Computed values

We ran PET-OMat-S (machine-learned potential) on Pb2CdSnSe4 (R-3m) and found that its bulk modulus is 49 GPa.
We ran PET-OMat-S (machine-learned potential) on AlInCu2Ni2Ti2 (P-4m2) and found that its bulk modulus is 138 GPa.
We ran MACE-MPA-0 (machine-learned potential) on TbLa2K3S6 (C2/m) and found that its bulk modulus is 36 GPa.
We ran GGA-PBEsol on Mn2FeZn (F-43m) (remark: doubtful) and found that its bulk modulus is 163 GPa.
We ran GGA-PBEsol on Au2Mo3 (I4/mmm) and found that its bulk modulus is 224 GPa.
When GaFeGe (F-43m) is calculated with HSE, the bulk modulus is 134 GPa.
We ran SevenNet-0 (machine-learned potential) on AlLaSn (P63/mmc) and found that its bulk modulus is 56 GPa.
We ran PET-OMat-S+D3(BJ) (machine-learned potential) on Zn3CdMgTe5 (R3m) and found that its bulk modulus is 43 GPa.